DFT results

When Al2Ga2NSb3 (space group Cm) is calculated with HSE06, the calculated bandgap is 0.00 eV. We ran rVV10 on CO2 (space group Pnma) (pressure: 2 GPa) and found that its calculated smallest valence-to-conduction band gap at the same k-point is 6.513 eV. We ran HSE06+D3 on CF4 phase II and found that its calculated bandgap is 11.81 eV. We ran PBEsol+D3 on Zn3HgCsAs3 (space group Pmm2) and found that its V/N is 23.2 Å3/atom. When C4H9PO4Se (space group Pc) is calculated with DD-r2SCANH, the calculated smallest valence-to-conduction band gap at the same k-point is 7.121 eV. When Ag2Au8NbTi (space group P4/mmm) is calculated with PBEsol, the crystal density is 15.92 g/cc, the nearest-neighbor distance averaged over all atoms is 2.835 angstrom, the lattice parameter a is 2.898 angstrom, the unit-cell parameter c is 23.99 angstrom and the mean distance d_avg of the 12 nearest atoms from the Ti site is 2.816 angstrom. When thortveitite-type Mg2As2O7 (-1% axial strain in the [010] direction) is calculated with PBEsol0, the calculated smallest valence-to-conduction band gap at the same k-point is 6.069 eV and the median photon energy hν for optical transitions is 13.36 eV. When AlIrMnNb (space group F-43m) is calculated with r²SCAN, the electronic density of states near the Fermi level (within about 0.2 eV) is 0.041 states/eV per atom, the G_VRH is 129.2 GPa, the E_VRH is 328.9 GPa, the C11 is 406.9 GPa, the C12 is 159.0 GPa and the C44 is 132.8 GPa. When Al2AgPd6 (space group Fmmm) is calculated with MACE-MPA-0 (machine-learned potential), the G_VRH is 46.26 GPa, the E_VRH is 125.2 GPa, the Poisson's ratio (Voigt–Reuss–Hill average) is 0.354, the longitudinal sound velocity vl (polycrystalline) is 4.595 km/s, the transverse sound velocity vt of the polycrystalline aggregate is 2.187 km/s and the Debye temperature ΘD from the average sound velocity is 295.2 K. We ran BLYP on NbV2CrN4 (space group C2/m) and found that its electronic density of states near the Fermi level (within about 0.2 eV) is 0.519 states/eV per atom, its electron spin polarization in an energy window around EF is 9.73 % and its highest spin moment of any atom is 2.187 Bohr magnetons. We ran LDA on C10H15N3O8 (space group P1) (remark: doubtful) and found that its conduction-band effective mass is 4.34 mₑ. We ran SevenNet-l3i5 (machine-learned potential) on NbBiO4 (space group C2/c) and found that its bulk elastic modulus is 101 GPa.